Calculated properties

* InGaZnO4 in a low-density amorphous state at 5.53 g/cm³, Ga atom (bonded to 4 O; 3.30 Å from the defect) at an O vacancy holding two H (charge 0; as two H on metals; the missing O was bonded to 1 In, 1 Ga and 1 Zn; nearest metals Zn at 2.6 Å, In at 2.6 Å, Ga at 2.7 Å, Zn at 2.9 Å and Zn at 3.2 Å): HSE06 on r²SCAN geometries (remark: such values missed their lab check; a learned potential made the glass; the sign means little, as η is near 1) gallium-71 quadrupolar coupling C_Q 16.0 MHz